Computed values

Calculations on wurtzite-structure GaN containing 25 at.% zinc and 25 at.% germanium relative to total cations (stress-free, one quasi-random Ga24Zn12Ge12N48 cell) with r2SCAN meta-GGA (remark: not checked against measurements) yield a squared thickness-mode coupling factor k_t² of 1.0 %.